Computed values

At the LAK on r2SCAN geometries level, an O atom (bonded to 2 Ga and 1 Zn; 2.91 Å from the defect) at an O vacancy holding one H (charge +1; as H on metal; the missing O was bonded to 2 In and 1 Zn; nearest metals In at 2.0 Å, In at 2.1 Å, Zn at 2.2 Å, Zn at 3.1 Å and Ga at 3.2 Å) in low-density a-InGaZnO4 model with ρ = 5.24 g·cm⁻³ (remark: such values missed their lab check; a learned potential made the glass; the sign means little, as η is near 1) shows an oxygen-17 quadrupolar coupling C_Q of 3.22 MHz.